DFT results

Task: estimate the r²SCAN result for a (11-22)-oriented surface of Sc₂Ru₃Si (P6₃/mmc).
Answer: E_vac − E_F 3.86 eV

Q: What does r²SCAN+rVV10 give for a (0001)-oriented surface of Rh₃InBi₂ (P6/mmm)?
A: The E_vac − E_F is 4.19 eV.

Task: estimate the r²SCAN result for the (11-21) surface of NaPd3Ge2 (P6/mmm).
Answer: E_vac − E_F 4.59 eV

Q: What does r²SCAN give for a (0001)-oriented surface of BiIn₂GaO₅ (P-6m2)?
A: The E_vac − E_F is 3.45 eV.

Q: What does r²SCAN give for a (110)-oriented surface of ZnSc₆N₄ (I4/mmm)?
A: The E_vac − E_F is 2.86 eV.

Task: estimate the r²SCAN+rVV10 result for a (0001)-oriented surface of Re₂Os (P6₃/mmc).
Answer: E_vac − E_F 5.20 eV

Task: estimate the r²SCAN result for the (100) surface of VO2 (I4/m).
Answer: E_vac − E_F 5.58 eV
When VO2 (P21/c) is measured, the work function is 4.81 eV.

Task: estimate the r²SCAN result for a (210)-oriented surface of LaPrNiN₂ (Pnma) (no spin).
Answer: E_vac − E_F 2.56 eV

Task: estimate the r²SCAN result for a (101)-oriented surface of Ti₄N₃ (C2/m).
Answer: E_vac − E_F 3.28 eV

Task: estimate the r²SCAN result for a (113)-oriented surface of ErZr₂TaRu₄ (P4/mmm).
Answer: E_vac − E_F 3.77 eV

Task: estimate the r²SCAN result for a (111)-oriented surface of MgTiB₄ (Pmmm).
Answer: E_vac − E_F 4.08 eV

Task: estimate the r²SCAN result for a (10-12)-oriented surface of UNi₃ (P6₃/mmc).
Answer: E_vac − E_F 3.73 eV

Q: What does r²SCAN+rVV10 give for a (10-11)-oriented surface of TiNb₂ (P-3m1)?
A: The E_vac − E_F is 3.64 eV.

Q: What does r²SCAN give for a (111)-oriented surface of L12 ScGa₃?
A: The E_vac − E_F is 4.27 eV.

Task: estimate the r²SCAN+rVV10 result for the (131) surface of Li2BaIr (Cmcm).
Answer: E_vac − E_F 2.61 eV

Q: What does r²SCAN give for a (201)-oriented surface of Ta₁₃Nb₂ (P4₂/mnm)?
A: The E_vac − E_F is 3.92 eV.

Q: What does r²SCAN give for a (102)-oriented surface of MnCu₃ (P4/mmm)?
A: The E_vac − E_F is 4.67 eV.

Task: estimate the GGA-PBEsol result for a (101)-oriented surface of ScHfB₄ (Immm).
Answer: E_vac − E_F 3.54 eV

Task: estimate the r²SCAN result for a (111)-oriented surface of orthorhombic platinum silicide (Pnma).
Answer: E_vac − E_F 5.14 eV
As measured, PtSi (Pnma) has a work function of 4.97 eV.

Task: estimate the r²SCAN result for a (101)-oriented surface of OsPtAl₂ (P4/mmm).
Answer: E_vac − E_F 4.78 eV

Task: estimate the r²SCAN+rVV10 result for a (112)-oriented surface of Sn₃SbAs₂ (I4/mmm).
Answer: E_vac − E_F 4.44 eV

Q: What does r²SCAN give for a (103)-oriented surface of Mn₄CuGa₂ (I4/mmm)?
A: The E_vac − E_F is 4.08 eV.

Q: What does r²SCAN give for a (001)-oriented surface of Sc₃SiS₂ (Immm)?
A: The E_vac − E_F is 3.30 eV.

Task: estimate the r²SCAN result for a (114)-oriented surface of NbW₂ (I4/mmm).
Answer: E_vac − E_F 3.90 eV